Simulation summary

| Formula | Space group | System | Theory | Remark | Result | experiment |
|---|---|---|---|---|---|---|
| K2CoNiF6 | No. 123 | - | WC | doubtful: a missing or small moment may come from starting with too little spin, or none | density of states N(E) averaged over approximately E_F ± 0.2 eV 0.697 states/eV per atom | - |
| TaNb2N3 | No. 187 | - | r2SCAN meta-GGA | - | density of states N(E) averaged over approximately E_F ± 0.2 eV 0.064 states/eV per atom | - |
| FeMnSSe | No. 160 | (10-10) in-plane biaxial strain of -2.4% | DFT (PBEsol) | - | density of states N(E) averaged over approximately E_F ± 0.2 eV 0.528 states/eV per atom; average v_F 3.045 10⁵ m/s; degree of spin polarisation around E_F 36.21 %; largest atomic spin magnetic moment 3.260 μ_B; strain-induced change in total energy 9.571 meV atom⁻¹; mean in-plane normal stress in the tension-positive convention -4.433 GPa | - |
| MoSTe | - | sheet, on the lattice of HfSTe | DFT (PBE) | doubtful | density of states N(E) averaged over approximately E_F ± 0.2 eV 0.656 states/eV per atom; degree of spin polarisation around E_F 53.62 %; largest atomic spin magnetic moment 1.690 μ_B | - |
| ZrTiNbN3 | No. 107 | (001) in-plane biaxial strain of +1% | DFT-LDA | - | density of states N(E) averaged over approximately E_F ± 0.2 eV 0.446 states/eV per atom | - |
| Hf2ZrTaSi4 | No. 25 | - | LAK | - | density of states N(E) averaged over approximately E_F ± 0.2 eV 0.392 states/eV per atom | - |
| Cd2SbPTe6 | Cm | - | PBEsol+D3(BJ) | - | density of states N(E) averaged over approximately E_F ± 0.2 eV 0.382 states/eV per atom | - |
| AlB2-type ScB2 | P6/mmm | at 6 GPa | DFT (PBEsol) | - | density of states N(E) averaged over approximately E_F ± 0.2 eV 0.301 states/eV per atom; average v_F 6.137 10⁵ m/s | - |
| TaNbAsP | Imm2 | -3.6% biaxial strain in the (010) plane, other dimensions held | LAK | - | density of states N(E) averaged over approximately E_F ± 0.2 eV 0.122 states/eV per atom; strain-induced change in total energy 60.20 meV atom⁻¹; mean in-plane normal stress in the tension-positive convention -16.99 GPa | - |
| ordered Ta0.6Nb0.4C | No. 12 | (010) in-plane biaxial strain of +2.4% | TPSS | - | density of states N(E) averaged over approximately E_F ± 0.2 eV 0.342 states/eV per atom | - |
| Au2Cu2In3Sn | No. 25 | - | r2SCAN meta-GGA | - | density of states N(E) averaged over approximately E_F ± 0.2 eV 0.304 states/eV per atom | - |
| CdPbAsCl | No. 156 | - | RPBE | - | density of states N(E) averaged over approximately E_F ± 0.2 eV 0.232 states/eV per atom | - |
| MnNi2Al | Fm-3m | - | DFT-LDA | - | density of states N(E) averaged over approximately E_F ± 0.2 eV 0.736 states/eV per atom; average v_F 3.716 10⁵ m/s; degree of spin polarisation around E_F -33.71 %; largest atomic spin magnetic moment 2.994 μ_B | - |
| L10 NiFe | - | P4/mmm before relaxation | DFT-LDA | - | density of states N(E) averaged over approximately E_F ± 0.2 eV 0.614 states/eV per atom; average v_F 4.802 10⁵ m/s; degree of spin polarisation around E_F -43.05 %; largest atomic spin magnetic moment 2.667 μ_B | Fe0.5Ni0.5 (alloy, Fm-3m): ordered moment 2.6 μB (for Fe, neutron diffraction and magnetometry) |
| D022 VPt3 | I4/mmm | -1% uniaxial strain along [110] | optB88-vdW | - | density of states N(E) averaged over approximately E_F ± 0.2 eV 0.874 states/eV per atom; average v_F 3.284 10⁵ m/s; degree of spin polarisation around E_F 30.19 %; largest atomic spin magnetic moment 0.630 μ_B | unstrained VPt3 (phase not stated): ordered moment 1 μB (for V, 1.7 K, atomically ordered) |
| Si2CGe | No. 160 | ε_[0001] = +0.5%, uniaxial | DFT (PBEsol) | - | density of states N(E) averaged over approximately E_F ± 0.2 eV 0.225 states/eV per atom | - |
| TiMoTe4 | No. 187 | (0001) in-plane biaxial strain of +3% | r²SCAN+rVV10 | - | density of states N(E) averaged over approximately E_F ± 0.2 eV 0.264 states/eV per atom | - |
| Nb2S3Te | P3m1 | - | rev-vdW-DF2 | - | density of states N(E) averaged over approximately E_F ± 0.2 eV 0.997 states/eV per atom | - |
| CuVS2 | P-3m1 | - | DFT (PBE) | not the ground state | density of states N(E) averaged over approximately E_F ± 0.2 eV 0.966 states/eV per atom; average v_F 1.243 10⁵ m/s; degree of spin polarisation around E_F 93.83 %; largest atomic spin magnetic moment 1.751 μ_B | - |
| WTiS2Se2 | P3m1 | at 3 GPa | rev-vdW-DF2 | - | density of states N(E) averaged over approximately E_F ± 0.2 eV 0.315 states/eV per atom | - |
| HfZrNbN3 | No. 107 | +1.6% equibiaxial strain in (001), other strain components zero | DFT (PBE) | - | density of states N(E) averaged over approximately E_F ± 0.2 eV 0.368 states/eV per atom; strain-induced change in total energy 12.06 meV atom⁻¹; mean in-plane normal stress in the tension-positive convention 10.24 GPa | - |
| TiWNi4 | No. 12 | (010) in-plane biaxial strain of +1% | DFT (PBE) | - | density of states N(E) averaged over approximately E_F ± 0.2 eV 0.671 states/eV per atom; strain-induced change in total energy 2.180 meV atom⁻¹; mean in-plane normal stress in the tension-positive convention 2.888 GPa | - |
| Ca3VCAs2 | No. 187 | - | DFT (PBE) | - | density of states N(E) averaged over approximately E_F ± 0.2 eV 0.563 states/eV per atom; degree of spin polarisation around E_F 24.54 %; largest atomic spin magnetic moment 1.652 μ_B | - |
| MoP | No. 187 | - | RPBE | - | density of states N(E) averaged over approximately E_F ± 0.2 eV 0.415 states/eV per atom; average v_F 5.884 10⁵ m/s | - |
| FeGa2 | P4/mmm | on the lattice of FeSi2 | r2SCAN meta-GGA | - | density of states N(E) averaged over approximately E_F ± 0.2 eV 0.488 states/eV per atom; average v_F 4.566 10⁵ m/s; degree of spin polarisation around E_F -39.51 %; largest atomic spin magnetic moment 0.919 μ_B | - |
| WMo | Cmmm | - | SCAN | - | density of states N(E) averaged over approximately E_F ± 0.2 eV 0.473 states/eV per atom; average v_F 8.424 10⁵ m/s | - |
| Zr4CBi4 | No. 139 | - | RPBE | - | density of states N(E) averaged over approximately E_F ± 0.2 eV 0.917 states/eV per atom | - |
| KCuCrN2 | No. 115 | - | optB88-vdW | doubtful | density of states N(E) averaged over approximately E_F ± 0.2 eV 0.356 states/eV per atom; degree of spin polarisation around E_F 75.82 % | - |
| AgAu2 | Cmcm | - | DFT-LDA | - | density of states N(E) averaged over approximately E_F ± 0.2 eV 0.296 states/eV per atom | - |
| PtRuNi2Si4 | No. 6 | - | DFT (PBEsol) | - | density of states N(E) averaged over approximately E_F ± 0.2 eV 0.302 states/eV per atom | - |
| Pt2CuAl | P4/mmm | +1.2% uniaxial strain along [001] | DFT (PBE) | - | density of states N(E) averaged over approximately E_F ± 0.2 eV 0.198 states/eV per atom; average v_F 5.761 10⁵ m/s | - |
| YZn5 | P6/mmm | - | rSCAN | - | density of states N(E) averaged over approximately E_F ± 0.2 eV 0.283 states/eV per atom | - |